Simulation summary

## CdP4 (P21/c), (100) surface
RPBE results
adsorption energy of C by RPBE: 3.86 eV